Relaxed structures from a DFT study of these cases:
- an N vacancy with added O near the interface of SiO2 on Si3N4 (model 2)
- an N vacancy near the interface of SiO2 on Si3N4 (model 2)

They can include metastable forms and reference structures, such as a clean host or a free molecule. Learned potentials proposed many of the starting structures, and made any amorphous part.

A periodic cell (H17N80O72Si94, charge +3), relaxed in r2SCAN:
263
Lattice="11.3 0 0 0 11.3 0 -0.2279 0.9257 25.4412" pbc="T T T"
Si 0.705 6.02 0.029
Si 1.531 0.631 0.121
O 9.885 2.133 0.107
O 10.483 9.229 0.099
O 3.104 3.382 0.156
H 6.339 5.012 0.251
N 7.228 5.173 0.709
H 2.433 9.108 0.678
H 7.562 9.029 0.841
Si 8.712 1.275 0.857
O 10.75 6.551 0.922
O 2.911 0.907 0.988
N 2.109 5.804 0.978
N 0.337 0.116 1.21
N 6.955 8.306 1.193
N 7.341 2.336 1.332
H 2.635 6.615 1.287
Si 0.23 9.661 1.267
Si 3.1 2.445 1.475
N 1.831 9.053 1.494
N 9.576 4.22 1.563
Si 7.312 6.637 1.577
Si 7.867 3.948 1.749
H 5.658 0.417 1.889
Si 10.182 5.712 2.205
N 1.575 2.967 2.256
Si 1.719 4.767 2.275
Si 6.014 1.765 2.368
N 9.209 0.803 2.473
N 4.493 2.714 2.492
Si 5.878 8.34 2.529
N 5.928 6.655 2.559
Si 10.801 0.156 2.713
N 8.715 6.529 2.693
N 10.805 9.732 2.819
H 5.303 5.972 2.936
N 4.305 8.851 2.927
Si 2.667 9.262 2.997
H 10.053 9.132 3.125
H 2.81 0.312 3.22
N 0.322 5.384 3.157
N 7.455 4.264 3.453
N 2.759 4.843 3.647
N 2.833 10.809 3.827
Si 1.148 2.378 3.887
Si 3.821 3.492 3.942
Si 8.447 1.2 3.957
N 6.79 1.72 3.953
N 0.305 0.895 4.057
Si 8.075 5.727 4.079
N 6.464 8.925 4.111
N 1.945 8.245 4.198
H 0.964 8.504 4.294
N 2.692 2.371 4.61
Si 1.253 5.016 4.581
Si 4.805 8.773 4.595
Si 6.721 3.322 4.69
N 9.191 2.451 4.963
N 5.067 3.731 5.089
N 9.519 5.537 5.09
N 0.392 3.533 5.179
N 4.243 7.201 5.218
N 8.877 11.273 5.182
N 7.007 6.415 5.25
Si 7.305 8.131 5.345
Si 3.389 11.098 5.445
Si 9.904 3.933 5.492
Si 2.588 7.414 5.528
N 8.987 8.261 5.525
Si 0.478 11.505 5.689
N 1.774 5.9 5.87
N 4.288 9.756 5.879
Si 9.464 9.851 5.949
N 11.21 9.89 5.949
N 4.339 1.066 6.204
Si 9.265 1.3 6.239
Si 2.914 1.974 6.236
N 7.425 3.796 6.228
Si 5.527 6.703 6.169
N 2.012 0.461 6.33
Si 9.572 6.809 6.337
N 10.865 1.211 6.774
Si 4.874 3.849 6.835
N 6.275 8.208 6.752
N 2.073 8.036 7.103
Si 0.09 2.755 7.184
N 3.198 3.425 7.193
N 11.006 7.237 7.165
Si 0.538 8.825 7.174
Si 5.357 9.557 7.245
N 10.219 3.958 7.261
Si 7.233 5.187 7.301
N 5.478 5.437 7.313
Si 1.253 6.479 7.357
N 8.265 1.444 7.597
N 8.602 6.188 7.62
N 8.849 10.036 7.558
N 6.178 11.031 7.587
Si 5.083 1.053 7.721
Si 7.349 2.846 7.701
N 5.676 2.639 7.819
Si 7.766 11.195 8.138
H 8.963 9.222 8.151
Si 9.301 4.84 8.508
H 11.019 10.458 8.544
N 1.041 2.699 8.564
Si 2.377 3.812 8.632
N 7.762 4.134 8.707
N 1.808 5.481 8.697
N 4.626 9.331 8.747
N 0.198 9.573 8.669
H 4.109 8.465 8.921
N 4.269 0.788 9.272
H 7.821 11.15 9.59
Si 4.543 10.516 9.934
N 10.072 5.239 9.991
Si 0.581 2.062 10.126
N 3.191 3.406 10.138
Si 2.195 6.392 10.095
N 3.698 7.229 10.105
Si 0.058 8.842 10.195
H 4.588 6.787 10.287
H 7.148 8.593 10.415
N 10.342 1.355 10.463
Si 3.541 1.75 10.474
N 1.38 7.847 10.464
N 9.752 8.163 10.574
N 1.895 1.124 10.703
Si 9.591 6.537 10.981
N 3.137 10.059 10.962
N 0.63 3.469 11.115
Si 2.938 8.38 11.146
N 5.811 10.735 11.142
Si 8.303 8.808 11.28
N 0.253 10.162 11.297
Si 10.249 11.186 11.425
N 7.824 1.707 11.468
Si 2.21 3.91 11.492
Si 10.726 4.566 11.48
O 8.028 6.315 11.549
Si 1.782 10.956 11.518
N 2.185 5.562 11.608
N 8.708 10.443 11.596
H 7.17 2.447 11.696
Si 9.439 2.082 11.807
Si 7.293 11.423 11.787
N 4.341 1.571 12.077
N 10.723 6.126 12.253
N 9.635 3.626 12.413
O 4.609 5.299 12.386
Si 5.077 11.357 12.561
N 3.244 7.821 12.727
Si 3.235 6.129 12.838
N 10.211 0.85 12.908
O 2.562 3.289 12.945
N 7.872 8.319 12.977
O 7.122 4.024 13.098
Si 7.693 6.606 13.158
N 1.615 11.245 13.301
Si 5.702 4.752 13.443
N 6.58 11.472 13.388
Si 3.873 2.515 13.469
H 3.583 8.421 13.462
O 4.098 10.463 13.474
Si 8.644 4.103 13.73
Si 0.201 0.613 13.875
O 6.295 6.224 13.903
Si 10.458 6.502 13.92
N 8.891 5.779 14.123
Si 8.828 9.018 14.132
O 4.922 3.537 14.187
O 10.176 8.175 14.291
O 2.875 5.693 14.353
Si 2.983 11.236 14.357
O 3.486 1.454 14.619
O 8.893 3.027 14.904
O 0.33 6.042 14.908
O 8.326 10.211 15.035
Si 6.903 11.199 15.026
O 0.204 0.789 15.416
Si 1.795 5.671 15.566
O 7.178 1.262 15.843
O 5.715 10.372 15.751
O 2.953 10.487 15.759
O 1.685 4.17 16.167
Si 8.337 2.32 16.281
Si 4.336 10.185 16.618
O 2.269 6.756 16.653
O 9.444 1.325 16.936
Si 10.998 0.893 16.995
O 4.16 8.649 17.025
O 7.845 3.557 17.194
O 3.004 2.118 17.27
Si 1.76 3.131 17.424
O 9.044 6.003 17.438
O 0.443 2.193 17.541
O 10.702 8.126 17.557
O 0.082 10.75 17.613
Si 3.022 7.72 17.733
O 4.374 11.21 17.84
Si 7.925 4.957 18.054
O 6.437 5.625 18.132
Si 10.15 6.796 18.349
O 1.848 8.72 18.342
Si 0.288 9.276 18.332
Si 3.752 1.271 18.438
O 3.958 6.798 18.701
O 1.861 3.944 18.795
O 0.157 5.914 18.751
O 4.945 2.19 19.004
Si 5.285 6.003 19.252
O 8.529 4.642 19.506
O 2.705 0.918 19.634
Si 0.889 4.831 19.737
O 9.447 7.298 19.719
O 10.922 9.438 19.811
O 4.718 4.636 19.9
O 8.813 2.157 20.079
Si 4.974 3.117 20.339
O 10.98 3.897 20.323
O 6.031 6.82 20.44
Si 9.378 3.665 20.473
Si 9.916 8.491 20.709
O 6.462 11.789 20.71
O 1.93 5.483 20.783
Si 7.512 1.707 20.958
O 6.464 2.974 20.975
Si 2.954 1.174 21.23
O 3.763 2.607 21.321
O 8.563 9.159 21.29
O 3.998 11.346 21.77
O 10.808 7.913 21.931
O 1.543 1.103 22.03
O 8.974 3.985 21.991
Si 5.942 6.529 22.047
Si 5.586 11.328 22.042
Si 2.703 6.052 22.114
O 2.15 7.562 22.231
O 4.324 6.251 22.271
O 6.122 9.858 22.31
O 8.188 1.321 22.388
O 6.694 5.208 22.564
Si 7.526 9.111 22.556
O 1.116 9.916 22.562
Si 0.849 8.346 22.732
O 6.885 7.636 22.812
Si 0.809 11.398 23.099
Si 7.956 4.428 23.172
O 2.156 5.05 23.264
O 5.888 0.936 23.381
O 10.5 11.549 23.373
Si 7.345 1.568 23.755
O 8.369 9.835 23.762
O 7.265 3.165 23.935
O 8.909 5.192 24.234
O 0.652 8.001 24.291
Si 9.363 10.96 24.426
O 1.54 11.602 24.548
O 1.05 2.827 24.566
Si 1.57 4.372 24.593
N 0.179 5.269 25.12
N 8.248 12.202 25.091
Si 9.884 4.664 25.434

A periodic cell (H17N80O72Si94, charge +3), relaxed in r2SCAN:
263
Lattice="11.3 0 0 0 11.3 0 -0.2279 0.9257 25.4412" pbc="T T T"
Si 0.702 6.022 0.029
Si 1.539 0.632 0.116
O 9.89 2.129 0.106
O 10.487 9.237 0.091
O 3.11 3.384 0.163
H 6.34 4.997 0.252
N 7.228 5.16 0.713
H 2.447 9.108 0.679
H 7.559 9.012 0.831
Si 8.714 1.27 0.852
O 10.749 6.548 0.929
O 2.921 0.901 0.983
N 2.108 5.804 0.977
N 0.346 0.114 1.207
N 6.957 8.291 1.196
N 7.343 2.324 1.332
H 2.639 6.612 1.286
Si 0.239 9.659 1.258
Si 3.108 2.437 1.474
N 1.842 9.051 1.492
N 9.578 4.211 1.566
Si 7.315 6.623 1.578
Si 7.87 3.935 1.75
H 5.661 0.403 1.888
Si 10.184 5.702 2.207
N 1.583 2.954 2.257
Si 1.724 4.757 2.269
Si 6.019 1.75 2.368
N 9.214 0.792 2.47
N 4.5 2.701 2.494
Si 5.884 8.326 2.533
N 5.934 6.641 2.565
Si 10.807 0.147 2.708
N 8.716 6.515 2.696
N 10.814 9.723 2.813
H 5.304 5.958 2.935
N 4.313 8.838 2.934
Si 2.675 9.252 2.998
H 10.058 9.124 3.109
H 2.837 0.3 3.233
N 0.328 5.372 3.155
N 7.457 4.246 3.456
N 2.765 4.829 3.645
N 2.846 10.794 3.838
Si 1.159 2.362 3.886
Si 3.827 3.478 3.943
Si 8.452 1.181 3.956
N 6.794 1.701 3.953
N 0.313 0.88 4.056
Si 8.078 5.708 4.08
N 6.472 8.907 4.117
N 1.951 8.235 4.199
H 0.971 8.496 4.295
N 2.702 2.353 4.614
Si 1.259 5.001 4.576
Si 4.815 8.758 4.602
Si 6.723 3.301 4.691
N 9.194 2.429 4.969
N 5.069 3.711 5.095
N 9.524 5.515 5.088
N 0.4 3.514 5.17
N 4.249 7.186 5.224
N 8.876 11.253 5.184
N 7.01 6.393 5.253
Si 7.312 8.109 5.347
Si 9.917 3.911 5.484
Si 2.591 7.398 5.527
N 8.995 8.24 5.519
Si 3.401 11.076 5.457
Si 0.488 11.486 5.684
N 1.775 5.885 5.867
N 4.311 9.741 5.894
Si 9.473 9.83 5.941
N 11.219 9.871 5.942
N 4.353 1.042 6.219
Si 9.267 1.276 6.244
Si 2.926 1.953 6.238
N 7.423 3.767 6.232
Si 5.532 6.684 6.173
N 2.021 0.443 6.333
Si 9.579 6.789 6.334
N 10.869 1.186 6.772
Si 4.879 3.827 6.841
N 6.289 8.185 6.759
N 2.079 8.019 7.103
Si 0.092 2.728 7.186
N 3.201 3.401 7.199
N 11.009 7.226 7.169
Si 0.547 8.814 7.175
N 10.225 3.934 7.252
Si 7.237 5.164 7.297
N 5.482 5.417 7.316
Si 5.378 9.534 7.263
Si 1.255 6.462 7.355
N 8.278 1.419 7.62
N 8.606 6.165 7.612
N 8.866 10.008 7.553
N 6.201 11.008 7.639
Si 5.094 1.031 7.738
Si 7.354 2.822 7.707
N 5.681 2.618 7.831
H 9.004 9.199 8.149
Si 7.801 11.164 8.166
Si 9.306 4.817 8.495
H 11.033 10.459 8.534
N 1.036 2.67 8.569
Si 2.371 3.788 8.634
N 7.768 4.114 8.706
N 1.802 5.457 8.691
N 0.218 9.578 8.667
N 4.65 9.298 8.765
H 4.128 8.434 8.937
N 4.275 0.761 9.281
H 7.93 11.072 9.635
Si 4.565 10.492 9.944
N 10.079 5.224 9.965
Si 0.579 2.026 10.13
N 3.183 3.383 10.138
Si 2.184 6.368 10.09
N 3.691 7.199 10.102
H 7.162 8.729 10.224
Si 0.058 8.836 10.185
H 4.575 6.749 10.298
N 1.376 7.832 10.445
N 10.344 1.3 10.499
Si 3.536 1.727 10.47
N 9.734 8.172 10.524
N 1.894 1.095 10.703
Si 9.597 6.537 10.936
N 3.153 10.036 10.965
N 0.617 3.439 11.114
Si 2.934 8.356 11.138
Si 8.228 8.719 11.215
N 5.839 10.717 11.156
N 0.272 10.13 11.319
N 7.872 1.644 11.499
Si 2.199 3.883 11.493
Si 10.73 4.568 11.464
O 8.017 6.379 11.49
Si 1.801 10.932 11.531
Si 10.291 11.164 11.506
N 2.162 5.537 11.601
H 7.199 2.377 11.707
Si 9.471 2.073 11.844
N 8.761 10.322 11.901
Si 7.298 11.388 11.865
N 4.328 1.55 12.064
N 10.723 6.139 12.2
N 9.636 3.637 12.404
O 4.576 5.278 12.383
Si 5.066 11.347 12.559
N 3.221 7.8 12.721
Si 3.204 6.109 12.839
O 2.556 3.261 12.945
N 7.691 8.34 12.877
N 10.26 0.863 12.954
O 7.128 4.049 13.053
Si 7.64 6.657 13.136
N 1.638 11.232 13.312
Si 5.696 4.744 13.421
N 6.536 11.518 13.407
Si 3.879 2.496 13.462
H 3.57 8.398 13.454
O 4.106 10.431 13.468
Si 8.645 4.169 13.707
Si 8.801 9.299 13.687
Si 10.425 6.654 13.83
Si 0.255 0.631 13.917
O 6.263 6.213 13.891
O 10.109 8.339 13.934
N 8.881 5.86 14.059
O 4.936 3.516 14.164
O 2.816 5.679 14.345
Si 3.008 11.212 14.364
O 3.516 1.43 14.616
O 8.879 3.104 14.896
O 0.293 6.243 14.865
O 8.334 10.277 14.872
Si 6.929 11.216 15.03
O 0.294 0.865 15.447
Si 1.724 5.765 15.549
O 7.192 1.296 15.834
O 5.744 10.396 15.773
O 2.973 10.467 15.762
O 1.554 4.272 16.177
Si 8.341 2.363 16.265
O 2.272 6.834 16.621
Si 4.363 10.218 16.635
O 9.464 1.366 16.891
Si 11.015 0.944 17.009
O 4.191 8.696 17.088
O 2.979 2.217 17.24
O 7.849 3.583 17.201
Si 1.721 3.216 17.418
O 9.046 6.027 17.439
O 0.428 2.249 17.586
O 10.704 8.167 17.552
O 0.088 10.796 17.621
Si 3.023 7.761 17.737
O 4.361 11.299 17.807
Si 7.924 4.988 18.057
O 6.432 5.65 18.139
Si 10.144 6.84 18.341
O 1.848 8.76 18.348
Si 0.287 9.315 18.33
Si 3.73 1.355 18.403
O 3.94 6.807 18.696
O 1.866 4.016 18.792
O 0.156 5.971 18.763
O 4.93 2.256 18.983
Si 5.277 6.035 19.253
O 8.523 4.675 19.513
O 2.69 0.985 19.604
Si 0.886 4.883 19.742
O 9.433 7.339 19.707
O 10.922 9.472 19.812
O 4.718 4.677 19.925
O 8.82 2.187 20.07
Si 4.973 3.152 20.338
O 10.981 3.938 20.318
O 6.019 6.859 20.442
Si 9.38 3.696 20.468
Si 9.918 8.518 20.703
O 6.47 11.813 20.683
O 1.925 5.518 20.8
Si 7.517 1.732 20.942
O 6.466 2.995 20.965
Si 2.954 1.201 21.204
O 3.767 2.63 21.32
O 8.57 9.187 21.293
O 4.001 11.365 21.722
O 10.814 7.923 21.916
O 1.548 1.112 22.017
O 8.98 4 21.991
Si 5.944 6.553 22.047
Si 5.588 11.349 22.01
Si 2.709 6.072 22.128
O 4.33 6.269 22.287
O 2.159 7.582 22.258
O 6.124 9.88 22.287
O 8.189 1.338 22.375
Si 7.525 9.133 22.549
O 6.705 5.232 22.557
O 1.11 9.926 22.562
Si 0.844 8.356 22.734
O 6.884 7.66 22.814
Si 0.812 11.411 23.089
Si 7.958 4.442 23.167
O 2.165 5.062 23.274
O 5.885 0.953 23.355
O 10.503 11.566 23.37
Si 7.343 1.581 23.74
O 8.365 9.85 23.761
O 7.264 3.178 23.927
O 8.913 5.196 24.238
O 0.632 8.005 24.291
Si 9.366 10.971 24.419
O 1.545 11.607 24.539
O 1.059 2.831 24.567
Si 1.578 4.377 24.597
N 0.182 5.268 25.127
N 8.245 12.209 25.08
Si 9.887 4.66 25.434

A periodic cell (H17N80O72Si94, charge +2, net moment 1 μB), relaxed in r2SCAN:
263
Lattice="11.3 0 0 0 11.3 0 -0.2279 0.9257 25.4412" pbc="T T T"
Si 1.528 0.652 0.108
O 9.882 2.149 0.098
O 3.115 3.394 0.113
O 10.488 9.251 0.091
H 6.333 5.027 0.268
N 7.23 5.19 0.711
H 2.434 9.134 0.676
Si 8.708 1.293 0.849
O 10.701 6.564 0.829
N 2.112 5.831 0.877
H 7.572 9.038 0.856
O 2.909 0.929 0.969
N 0.334 0.139 1.203
H 2.644 6.643 1.17
N 6.951 8.319 1.192
N 7.341 2.355 1.323
Si 0.231 9.685 1.261
Si 3.097 2.472 1.446
N 1.83 9.076 1.489
N 9.583 4.24 1.557
Si 7.301 6.65 1.588
Si 7.872 3.965 1.749
H 5.655 0.44 1.87
N 1.576 3.007 2.203
Si 1.73 4.821 2.201
Si 10.184 5.758 2.157
Si 6.006 1.787 2.356
N 9.203 0.82 2.463
N 4.488 2.737 2.469
N 5.888 6.674 2.525
Si 5.868 8.359 2.525
Si 10.796 0.178 2.709
N 8.713 6.541 2.695
N 10.803 9.754 2.81
N 4.302 8.889 2.926
H 5.313 6.001 2.99
Si 2.662 9.287 2.996
N 0.359 5.535 3.053
H 10.062 9.149 3.13
H 2.752 0.346 3.238
N 7.45 4.277 3.45
N 2.766 4.89 3.576
Si 1.115 2.437 3.842
N 2.809 10.832 3.827
Si 8.439 1.219 3.946
N 6.78 1.739 3.941
Si 3.797 3.524 3.911
N 0.287 0.926 4.05
Si 8.103 5.718 4.092
N 6.46 8.933 4.106
N 1.942 8.267 4.194
H 0.961 8.523 4.292
Si 1.238 5.081 4.484
N 2.664 2.408 4.576
Si 4.8 8.792 4.595
Si 6.694 3.34 4.684
N 0.355 3.62 4.917
N 9.182 2.458 4.97
N 5.034 3.751 5.074
N 9.532 5.516 5.107
N 7.006 6.421 5.237
N 4.239 7.214 5.202
N 8.857 11.275 5.168
Si 7.3 8.136 5.339
Si 10.012 3.905 5.447
Si 3.365 11.117 5.447
Si 2.581 7.42 5.516
N 8.983 8.262 5.525
Si 0.463 0.217 5.67
N 1.763 5.899 5.826
N 4.266 9.771 5.873
Si 9.451 9.856 5.954
N 11.199 9.898 5.952
N 4.301 1.094 6.196
Si 9.214 1.301 6.225
Si 2.87 2.005 6.203
N 7.373 3.794 6.226
Si 5.519 6.712 6.157
N 1.983 0.489 6.321
Si 9.567 6.802 6.335
N 6.259 8.221 6.735
N 10.817 1.191 6.784
Si 4.841 3.858 6.828
N 2.063 8.022 7.093
N 3.152 3.426 7.195
N 11.004 7.218 7.152
Si 0.525 8.812 7.177
Si 5.341 9.572 7.239
N 10.227 3.934 7.278
Si 7.22 5.186 7.289
N 5.459 5.448 7.3
Si 1.25 6.455 7.332
Si 11.193 2.611 7.525
N 6.151 11.057 7.546
N 8.239 1.46 7.595
N 8.591 6.188 7.614
N 8.822 10.055 7.551
Si 5.039 1.065 7.722
Si 7.308 2.855 7.697
N 5.636 2.651 7.822
Si 7.728 11.207 8.134
H 8.974 9.271 8.176
Si 9.277 4.862 8.536
H 11.012 10.433 8.568
N 1.033 2.642 8.694
Si 2.356 3.792 8.654
N 7.742 4.14 8.696
N 1.786 5.461 8.691
N 4.628 9.347 8.745
N 0.163 9.532 8.675
H 4.131 8.468 8.927
N 4.249 0.791 9.284
H 7.758 11.171 9.575
N 10.052 5.223 10.02
Si 4.54 10.518 9.951
Si 2.196 6.384 10.085
N 3.699 7.223 10.054
N 3.186 3.398 10.151
H 4.587 6.778 10.245
Si 0.04 8.813 10.222
Si 0.607 2.044 10.276
N 10.351 1.357 10.486
Si 3.557 1.75 10.516
N 1.385 7.836 10.466
N 9.755 8.143 10.624
H 7.17 8.539 10.582
N 1.924 1.115 10.807
Si 9.584 6.524 11.04
N 3.131 10.042 10.957
Si 2.954 8.363 11.125
N 5.798 10.747 11.147
N 0.648 3.481 11.191
N 0.253 10.158 11.286
Si 8.332 8.796 11.433
Si 10.232 11.162 11.432
N 7.817 1.707 11.456
Si 2.234 3.928 11.522
Si 10.716 4.554 11.524
N 8.692 10.46 11.497
N 2.238 5.576 11.606
O 8.037 6.286 11.622
Si 1.784 10.916 11.562
H 7.174 2.436 11.746
Si 9.426 2.06 11.835
Si 7.301 11.412 11.78
N 4.373 1.594 12.103
N 10.741 6.1 12.283
N 9.632 3.598 12.436
O 4.661 5.268 12.398
Si 5.102 11.372 12.583
N 3.324 7.814 12.695
Si 3.302 6.127 12.834
N 10.208 0.824 12.911
O 2.591 3.314 12.97
N 7.958 8.315 13.099
O 7.137 3.959 13.167
Si 7.723 6.627 13.238
N 1.595 11.167 13.343
H 3.68 8.431 13.408
N 6.603 11.475 13.387
Si 3.887 2.521 13.499
Si 5.737 4.727 13.485
O 4.1 10.479 13.473
Si 8.668 4.085 13.769
Si 0.161 0.519 13.897
O 6.319 6.186 13.96
Si 10.483 6.508 13.963
O 4.922 3.535 14.239
N 8.923 5.739 14.161
O 10.247 8.121 14.332
O 2.931 5.715 14.353
Si 2.98 11.222 14.372
O 3.449 1.452 14.624
Si 8.7 8.723 14.619
O 8.951 3.004 14.937
O 0.371 5.96 14.907
O 8.404 10.292 15.021
Si 6.989 11.177 15.019
O 0.181 0.762 15.428
Si 1.838 5.659 15.553
O 5.758 10.373 15.741
O 7.186 1.268 15.845
O 2.992 10.482 15.779
O 1.774 4.158 16.169
Si 8.349 2.304 16.292
O 2.293 6.753 16.648
Si 4.394 10.18 16.608
Si 11 0.889 17.003
O 9.449 1.329 16.996
O 4.196 8.646 17.029
O 7.846 3.549 17.2
O 3.037 2.098 17.279
Si 1.796 3.116 17.415
O 9.063 5.987 17.43
O 0.472 2.188 17.521
O 10.724 8.125 17.549
O 0.106 10.755 17.631
Si 3.046 7.722 17.717
O 4.422 11.194 17.849
Si 7.937 4.952 18.04
O 6.451 5.628 18.126
Si 10.163 6.794 18.327
O 1.869 8.718 18.338
Si 0.31 9.275 18.321
Si 3.788 1.25 18.436
O 0.168 5.91 18.74
O 3.97 6.797 18.7
O 1.872 3.925 18.796
O 4.969 2.183 19.01
Si 5.3 6.006 19.239
O 8.529 4.645 19.505
O 2.735 0.902 19.633
Si 0.9 4.827 19.719
O 9.451 7.298 19.695
O 10.934 9.436 19.801
O 4.737 4.639 19.897
O 8.824 2.162 20.084
Si 4.987 3.12 20.335
O 10.987 3.905 20.322
O 6.043 6.826 20.431
Si 9.384 3.674 20.467
Si 9.918 8.49 20.682
O 6.472 11.791 20.712
O 1.941 5.491 20.76
Si 7.522 1.711 20.955
O 6.474 2.976 20.982
Si 2.968 1.178 21.224
O 3.775 2.611 21.317
O 8.569 9.16 21.276
O 4.005 11.351 21.781
O 10.812 7.912 21.902
O 1.552 1.121 22.021
O 8.979 3.994 21.988
Si 5.947 6.537 22.035
Si 5.594 11.332 22.042
Si 2.707 6.068 22.089
O 2.157 7.582 22.198
O 4.327 6.268 22.259
O 6.129 9.861 22.308
O 8.194 1.325 22.388
Si 7.537 9.115 22.544
O 1.115 9.938 22.526
O 6.69 5.213 22.556
Si 0.852 8.366 22.689
O 6.896 7.64 22.801
Si 0.812 11.414 23.083
Si 7.954 4.436 23.163
O 2.15 5.071 23.237
O 5.894 0.939 23.382
O 10.503 11.563 23.36
O 8.379 9.846 23.748
Si 7.349 1.576 23.751
O 7.263 3.172 23.926
O 8.895 5.206 24.23
O 0.642 8.034 24.245
Si 9.367 10.974 24.416
O 1.047 2.842 24.545
O 1.534 11.617 24.537
Si 1.569 4.389 24.568
N 8.252 0.914 25.086
N 0.169 5.282 25.08
Si 9.88 4.68 25.424
Si 0.454 6.966 25.409
